Computed values

| Compound | Symmetry | Case | Method | Result |
|---|---|---|---|---|
| Nb6AlSiC4 | P-6m2 | - | PBEsol | elastic constant C33 358.1 GPa; elastic constant C44 171.7 GPa |
| K2SnGeCl6 | Pm | - | r2SCAN | volume 30.1 Å³ per atom |
| GeSi2C2Sn | P3m1 | +1.5% biaxial strain in the (0001) plane | PBEsol | lattice constant a 3.545 Å; lattice constant c 17.51 Å; density 4.734 g/cm³; mean distance to the nearest neighbour 2.099 Å; shortest distance from C to its first shell of neighbours 1.889 Å; longest distance from C to its first shell of neighbours 2.205 Å |
| CdZnO2 | P3m1 | -1.5% biaxial strain in the (0001) plane | SevenNet-l3i5 (machine-learned potential) | volume 14.4 Å³ per atom |